First-principles data

crystal  symmetry  case  method  remark  substitution energy [eV]
WMoS₂Se₂  P6̄m2  Cr-on-W substitution (next to 6 S), 1 out of 6  r2SCAN+rVV10  -  0.97
Sr₂MnTe₂F₂  P4̄m2  Cu-on-Mn substitution, 1 out of 4  PBEsol  -  0.33
Ag₃In₂GaSe₆  C2  Zn-on-In substitution (site 1 of 3), 1 out of 4  PET-OMat-S (machine-learned potential)  -  0.34
Cu3In2GaSe6  C2  Mn substituting for Cu (site 2 of 4), 1 in 6  AM05  doubtful: it includes the strain energy of another functional's geometry  0.74
Ti₆CSb₂  P6̄2m  Cl-on-C substitution, 1 out of 6  SOGGA  doubtful: it includes the strain energy of another functional's geometry  0.66
In6AlAs4Sb3  Cm  Pb substituting for In (site 3 of 6), 1 in 18  MACE-MPA-0 (machine-learned potential)  -  0.82
BaPdSi3  I4mm  Sn substituting for Si (5-fold site), 1 in 15  r2SCAN+SOC  doubtful: it includes the strain energy of another functional's geometry  -0.11
Ga₇AlP₂Sb₆  Cm  Ge-on-Ga substitution (site 4 of 7), 1 out of 21  r2SCAN  -  1.30